Computed values

## trigonal Cd3 S5 Te1 Zn3 in No. 156, copper-for-zinc substitution (site 1 of 3), 1-in-9 replacement
LDA results
remark: doubtful
substitution energy: 1.48 eV